DFT results

Ag2 K1 O4 V1 (I-42d, tetragonal)
functional: r²SCAN+rVV10
formation enthalpy: -1.62 eV/atom

Co8 Cu6 Ni1 (P3m1, trigonal)
functional: r2SCAN
remark: the magnetic order is undecided
magnetic moment: 1.02 μB per atom

Ca12Mg6Sb4As2S9 (C2/m), (102) surface
functional: r²SCAN+rVV10
specific surface energy: 0.69 J/m2

Mo2 O14 Ta2 W1 (P1, triclinic)
functional: G0W0@r²SCAN
quasi-particle gap from single-shot GW: 4.20 eV

α-Al2S3 (P61)
functional: r²SCAN+rVV10
magnetic moment: 0.00 μB per atom

(100)-oriented Cu14 Mg1 O16 surface (P-1, triclinic)
functional: r²SCAN+U+rVV10
specific surface energy: 1.27 J/m2

(110)-oriented Be2 Cu1 Ga1 Te4 surface (I-4, tetragonal)
functional: r2SCAN
remark: may be polar
specific surface energy: 0.46 J/m2

hexagonal InGaO3 (P63/mmc)
functional: QSGW with the vertex
vertex-corrected QSGW band gap: 4.67 eV
minimum vertical gap Eg,dir at the vertex-corrected QSGW level: 4.95 eV
measured: InGaO3 (β-Ga2O3 type, C2/m): band gap = 3.3 eV (approximate)

As23 Sb1 Se24 Tc1 Te23 (P1, triclinic)
functional: r²SCAN+rVV10
formation enthalpy: -0.03 eV/atom

Sc2TaC2H2 (R-3m)
functional: r2SCAN
calculated energy gap: 0.00 eV

La2Rh (Pnma)
functional: r2SCAN
remark: another defect is cheaper
minimum swap energy ΔE_swap over pairs of unlike atoms: 3.26 eV

(11-26)-oriented C2 Ca1 O6 Zn1 surface (R-3, rhombohedral)
functional: r2SCAN
remark: perhaps lowered by a distortion
specific surface energy: 0.66 J/m2

Ti2VOs3 (P-3m1)
functional: r2SCAN
remark: the magnetic order is undecided
magnetic moment: 0.04 μB per atom

Ag2CdSiSe2S2 (C2)
functional: HSE06
formation enthalpy: -0.52 eV/atom

Hf3 N6 Si2 (P63/mmc, hexagonal)
functional: r2SCAN
mass density: 9.56 g/cm³
E_compound − E_competing phases: 136 meV atom⁻¹
cohesive energy (E_coh): 6.70 eV/atom
electronic DOS g(EF): 0.07 per eV per atom

Mn5 O12 Pb2 (C2/m, monoclinic)
functional: r²SCAN+U+rVV10
B0: 77 GPa

Te2 Zr3 (I4/mmm, tetragonal)
functional: r2SCAN
V/N: 26.6 Å³ per atom

BaAg2SiSe4 (I-42m)
functional: r²SCAN+rVV10
mass density: 5.63 g/cm³
E_compound − E_competing phases: -10 meV atom⁻¹
cohesive energy (E_coh): 3.94 eV/atom
measured: density = 5.631 g/cm³ (tetragonal, calculated from X-ray cell)

Ba2LuSi2O2S4F3 (P4/mmm)
functional: r2SCAN
magnetic moment: 0.00 μB per atom

Ba1 Bi1 La1 O6 Zn1 (Pc, monoclinic)
functional: r2SCAN
hydrogenic donor ionization energy ED: 16.0 meV
orbit radius of a donor electron in the hydrogenic model: 19.1 angstrom
static dielectric constant for point-charge screening: 23.3

Cu1 N1 Sc3 Zn2 (Fd-3m, cubic)
functional: r2SCAN
mass density: 5.41 g/cm³
E_compound − E_competing phases: 18 meV atom⁻¹
cohesive energy (E_coh): 4.25 eV/atom
electronic DOS g(EF): 0.71 per eV per atom

Re1 Tc1 Te4 (P-1, triclinic)
functional: HSE06
calculated Eg (direct): 0.72 eV
calculated electronic band gap Eg with SOC included: 0.44 eV

LaZr35 (P6/mmm)
functional: r2SCAN
V/N: 23.5 Å³ per atom

B1 N2 O4 Rb2 Y3 (R-3m, rhombohedral)
functional: r2SCAN
V/N: 16.1 Å³ per atom